crystal & symmetry & system & theory & remark & result \\
\hline
zinc-blende GaAs & - & substitutional F impurity at the As site, charge state 0, off-center F resembling a vacancy-interstitial pair, defect density 1e20 cm⁻³ & r2SCAN + T-matrix and Boltzmann transport & this method missed its lab check & mean inverse phonon lifetime at 0.5 THz from defect-induced force-constant changes alone 0.11 ns⁻¹; mean inverse phonon lifetime at 1 THz from defect-induced force-constant changes alone 2.7 ns⁻¹; mean inverse phonon lifetime at 1.5 THz from defect-induced force-constant changes alone 56 ns⁻¹; mean inverse phonon lifetime at 2 THz from defect-induced force-constant changes alone 81 ns⁻¹; mean inverse phonon lifetime at 3 THz from defect-induced force-constant changes alone 81 ns⁻¹; mean inverse phonon lifetime at 4 THz from defect-induced force-constant changes alone 110 ns⁻¹ \\
cubic BAs & F-43m & interstitial N, charge -1, no free-carrier scattering, 1e20 defects/cm³ & r2SCAN + T-matrix and Boltzmann transport & this method missed its lab check on dopants that give free carriers; rough, as an atom is too loosely held to be harmonic & mean inverse phonon lifetime at 1.5 THz from defect-induced force-constant changes alone 0.089 ns⁻¹; mean inverse phonon lifetime at 2 THz from defect-induced force-constant changes alone 0.67 ns⁻¹; mean inverse phonon lifetime at 3 THz from defect-induced force-constant changes alone 37 ns⁻¹; mean inverse phonon lifetime at 4 THz from defect-induced force-constant changes alone 30 ns⁻¹; mean inverse phonon lifetime at 6 THz from defect-induced force-constant changes alone 43 ns⁻¹; mean inverse phonon lifetime at 8 THz from defect-induced force-constant changes alone 32 ns⁻¹ \\
zinc-blende GaP & F$\bar{4}$3m & substitutional O impurity at the P site, 1E20 defects/cc, defect charge -1, free-carrier scattering off & r2SCAN + T-matrix and Boltzmann transport & this method missed its lab check on dopants that give free carriers; the defect's scattering is probably a little low & mean inverse phonon lifetime at 0.5 THz from defect-induced force-constant changes alone 0.036 ns⁻¹; mean inverse phonon lifetime at 1 THz from defect-induced force-constant changes alone 0.67 ns⁻¹; mean inverse phonon lifetime at 1.5 THz from defect-induced force-constant changes alone 5.3 ns⁻¹; mean inverse phonon lifetime at 2 THz from defect-induced force-constant changes alone 59 ns⁻¹; mean inverse phonon lifetime at 3 THz from defect-induced force-constant changes alone 82 ns⁻¹ \\
wurtzite ZnO & P63mc & F on O's site, charge +1, no free-carrier scattering, 1e20 defects/cm³ & PBEsol (partly with r2SCAN force constants) + T-matrix and Boltzmann transport & the same calculation in r2SCAN missed its lab check on dopants that give free carriers; the defect's scattering is probably a little low; the longest shear waves are probably too slow & mean inverse phonon lifetime at 0.5 THz from defect-induced force-constant changes alone 0.0069 ns⁻¹; mean inverse phonon lifetime at 1 THz from defect-induced force-constant changes alone 0.10 ns⁻¹ \\
C & Fd-3m & interstitial Si, charge -1, 1 unpaired electron, no free-carrier scattering, 1e20 defects/cm³ & PBEsol (partly with r2SCAN force constants) + T-matrix and Boltzmann transport & the same calculation in r2SCAN missed its lab check on dopants that give free carriers; leaves out scattering by the defect's spin or reorientation; from a small supercell, whose images affect the defect strongly & mean inverse phonon lifetime at 4 THz from defect-induced force-constant changes alone 1.8 ns⁻¹; mean inverse phonon lifetime at 6 THz from defect-induced force-constant changes alone 89 ns⁻¹; mean inverse phonon lifetime at 8 THz from defect-induced force-constant changes alone 32 ns⁻¹; mean inverse phonon lifetime at 12 THz from defect-induced force-constant changes alone 70 ns⁻¹; mean inverse phonon lifetime at 16 THz from defect-induced force-constant changes alone 160 ns⁻¹; mean inverse phonon lifetime at 24 THz from defect-induced force-constant changes alone 130 ns⁻¹ \\
wurtzite AlN & P6$_3$mc & substitutional As impurity at the N site, neutral defects at 1e20 cm⁻³ & r2SCAN + T-matrix and Boltzmann transport & this method missed its lab check & mean inverse phonon lifetime at 2 THz from defect-induced force-constant changes alone 0.27 ns⁻¹; mean inverse phonon lifetime at 3 THz from defect-induced force-constant changes alone 1.7 ns⁻¹; mean inverse phonon lifetime at 4 THz from defect-induced force-constant changes alone 7.9 ns⁻¹; mean inverse phonon lifetime at 6 THz from defect-induced force-constant changes alone 140 ns⁻¹; mean inverse phonon lifetime at 8 THz from defect-induced force-constant changes alone 110 ns⁻¹; mean inverse phonon lifetime at 12 THz from defect-induced force-constant changes alone 84 ns⁻¹ \\
β-Ga$_2$O$_3$ & C2/m & substitutional C impurity at the Ga site, tetrahedral Ga site, +1 charge state, off-center C, free-carrier scattering neglected, defect concentration 1 × 10²⁰ cm⁻³ & PBEsol (partly with r2SCAN force constants) + T-matrix and Boltzmann transport & the same calculation in r2SCAN missed its lab check on dopants that give free carriers; the defect's scattering is probably a little low & mean inverse phonon lifetime at 1.5 THz from defect-induced force-constant changes alone 3.7 ns⁻¹; mean inverse phonon lifetime at 2 THz from defect-induced force-constant changes alone 12 ns⁻¹; mean inverse phonon lifetime at 3 THz from defect-induced force-constant changes alone 79 ns⁻¹; mean inverse phonon lifetime at 4 THz from defect-induced force-constant changes alone 93 ns⁻¹; mean inverse phonon lifetime at 6 THz from defect-induced force-constant changes alone 140 ns⁻¹ \\
wurtzite GaN & - & substitutional B impurity at the N site, 1×10²⁰ cm⁻³ defects in the +4 charge state, B displaced on relaxation into an interstitial–vacancy-like pair, without phonon–carrier scattering & HSE06 (partly with r2SCAN force constants) + T-matrix and Boltzmann transport & the same calculation in r2SCAN missed its lab check on dopants that give free carriers; the defect's scattering is probably a little low; from a small supercell, whose images affect the defect strongly; the force constants are rough & mean inverse phonon lifetime at 1 THz from defect-induced force-constant changes alone 0.72 ns⁻¹; mean inverse phonon lifetime at 1.5 THz from defect-induced force-constant changes alone 6.4 ns⁻¹; mean inverse phonon lifetime at 2 THz from defect-induced force-constant changes alone 89 ns⁻¹; mean inverse phonon lifetime at 3 THz from defect-induced force-constant changes alone 220 ns⁻¹; mean inverse phonon lifetime at 4 THz from defect-induced force-constant changes alone 140 ns⁻¹; mean inverse phonon lifetime at 6 THz from defect-induced force-constant changes alone 180 ns⁻¹ \\
β-Si3N4 & P63/m & As on Si's site, charge -1, As relaxed off the site, like an interstitial beside a vacancy, no free-carrier scattering, 1e20 defects/cm³ & HSE06 (partly with r2SCAN force constants) + T-matrix and Boltzmann transport & the same calculation in r2SCAN missed its lab check on dopants that give free carriers; the defect's scattering is probably a little low; this method makes the pure crystal's conductivity far too high & mean inverse phonon lifetime at 2 THz from defect-induced force-constant changes alone 0.71 ns⁻¹; mean inverse phonon lifetime at 3 THz from defect-induced force-constant changes alone 9.0 ns⁻¹; mean inverse phonon lifetime at 4 THz from defect-induced force-constant changes alone 12 ns⁻¹; mean inverse phonon lifetime at 6 THz from defect-induced force-constant changes alone 140 ns⁻¹; mean inverse phonon lifetime at 8 THz from defect-induced force-constant changes alone 150 ns⁻¹; mean inverse phonon lifetime at 12 THz from defect-induced force-constant changes alone 130 ns⁻¹ \\
ZB InP & - & substitutional Sb impurity at the In site, neutral defects at 1e20 cm⁻³ & HSE06 (partly with r2SCAN force constants) + T-matrix and Boltzmann transport & the same calculation in r2SCAN missed its lab check; from a small supercell, whose images affect the defect strongly; the force constants are rough & mean inverse phonon lifetime at 0.5 THz from defect-induced force-constant changes alone 1.5 ns⁻¹; mean inverse phonon lifetime at 1 THz from defect-induced force-constant changes alone 89 ns⁻¹; mean inverse phonon lifetime at 1.5 THz from defect-induced force-constant changes alone 160 ns⁻¹; mean inverse phonon lifetime at 2 THz from defect-induced force-constant changes alone 62 ns⁻¹; mean inverse phonon lifetime at 3 THz from defect-induced force-constant changes alone 25 ns⁻¹ \\
3C-SiC & F$\bar{4}$3m & substitutional Na impurity at the C site, charge state +3, off-center Na, free-carrier scattering neglected, defect concentration 1×10²⁰ cm⁻³ & HSE06 (partly with r2SCAN force constants) + T-matrix and Boltzmann transport & the same calculation in r2SCAN missed its lab check on dopants that give free carriers; the defect's scattering is probably a little low; from a small supercell, whose images affect the defect strongly; rough, as an atom is too loosely held to be harmonic & mean inverse phonon lifetime at 2 THz from defect-induced force-constant changes alone 610 ns⁻¹; mean inverse phonon lifetime at 3 THz from defect-induced force-constant changes alone 37 ns⁻¹; mean inverse phonon lifetime at 4 THz from defect-induced force-constant changes alone 22 ns⁻¹; mean inverse phonon lifetime at 6 THz from defect-induced force-constant changes alone 77 ns⁻¹; mean inverse phonon lifetime at 8 THz from defect-induced force-constant changes alone 150 ns⁻¹; mean inverse phonon lifetime at 12 THz from defect-induced force-constant changes alone 150 ns⁻¹ \\
AlSb & F$\bar{4}$3m & substitutional P impurity at the Sb site, neutral defects at 1e20 cm⁻³ & r2SCAN + T-matrix and Boltzmann transport & this method missed its lab check & mean inverse phonon lifetime at 0.5 THz from defect-induced force-constant changes alone 0.0057 ns⁻¹; mean inverse phonon lifetime at 1 THz from defect-induced force-constant changes alone 0.14 ns⁻¹; mean inverse phonon lifetime at 1.5 THz from defect-induced force-constant changes alone 1.8 ns⁻¹; mean inverse phonon lifetime at 2 THz from defect-induced force-constant changes alone 14 ns⁻¹; mean inverse phonon lifetime at 3 THz from defect-induced force-constant changes alone 43 ns⁻¹ \\